| Formula | Space group | System | Functional | Remark | Result | observed |
|---|---|---|---|---|---|---|
| Ba2TiSnO6 | Fm-3m | - | MACE-MPA-0 (machine-learned potential) | - | volume 13.8 Å³ per atom | - |
| Y3CCl5 | P-62m | - | DFT (PBEsol) | - | energy of formation -1.21 eV per atom | - |
| ZnGeP2 (zinc germanium phosphide) | Pna21 | - | DFT (PBE) | - | hole mass (harmonic mean over directions) 0.222 m_e | ZnGeP2 (chalcopyrite, I-42d): hole mass 0.5 m_e |
| ScAlO3 (scandium aluminate) | R32 | - | DFT (PBE) | - | lowest optical phonon at the zone centre (negative if imaginary) 199.4 cm⁻¹ | - |
| InBiF4 | Cmmm | - | DFT (PBEsol) | without LO-TO splitting | top optical phonon 406 cm⁻¹ | - |
| Co2FeAl | Fm-3m | under uniaxial strain of +1.5% in the [001] direction | WC | doubtful | density of states within about 0.2 eV of the Fermi level 0.267 states/eV per atom; spin polarisation near the Fermi level 64.89 % | - |
| InAl2As2Sb | Imm2 | - | DFT-LDA | doubtful | mean electron mass 0.07 electron masses | - |
| ordered Zr0.5Ti0.5Te2 | - | 2D form, +2.4% in-plane biaxial strain | r²SCAN+D3(BJ)-ATM | doubtful; without LO-TO splitting | top optical phonon 239 cm⁻¹ | - |